When the (10-14) facet of magnesium titanium nitride (MgTiN$_2$) (R-3m, rhombohedral) (sites: 1) is calculated with the study of adsorption in the RPA (on RPBE's orbitals and r2SCAN's structures), the adsorption energy of H in the RPA is 0.05 eV.